amorphous In-Ga oxide (In:Ga = 1:1), nearest metal to an H on metal at an O vacancy holding one H (charge -1; with two electrons trapped on metals); r2SCAN ΔSCF (remark: not checked against measurements; a learned potential made the glass; some sites may ionize in a larger cell; some sites aren't minima in HSE06; some sites include a lasting rearrangement of the glass; most sites are probably less stable than at charge +1); 1σ width of the Ga 2p core-level shift (CLS) distribution for the 18 sites where that species is Ga 0.33 eV
In-Ga-Zn oxide (amorphous, 5:1:6 metal atomic ratio), nearest metal to an H on metal at an O vacancy holding one H (charge +1); HSE06 ΔSCF on r2SCAN geometries (remark: not checked against measurements; a learned potential made the glass); 1σ width of the Ga 2p core-level shift (CLS) distribution for the 6 sites where that species is Ga 0.25 eV
reduced-density amorphous InGaZnO4 (ρ = 5.24 g cm⁻³), metal atom (of those within 4 Å) whose 1s level changes most at interstitial H (charge +1); LAK ΔSCF on r2SCAN geometries (remark: not checked against measurements; a learned potential made the glass; some sites aren't minima in HSE06; some sites include a lasting rearrangement of the glass); 1σ width of the Ga 2p core-level shift (CLS) distribution for the 13 sites where that species is Ga 0.23 eV